Simulation summary

- ordered GaSb₀.₅P₀.₅ in P-4m2: PBEsol GaP–GaSb mixing energy (F-43m endmembers as reference) 72.13 meV atom⁻¹